r2SCAN predicts that Ra2PmSbO6 (Fm-3m) has a distance to the next valence band of 0.00 eV.
r2SCAN gives Ag2SO4 (I-42m) a distance to the next valence band of 1.19 eV.
r2SCAN gives LaIrF6 (Fm-3m) a distance to the next valence band of 0.00 eV.
r²SCAN+rVV10 predicts that SrEr2Se4 (Pnma) has a distance to the next valence band of 0.06 eV.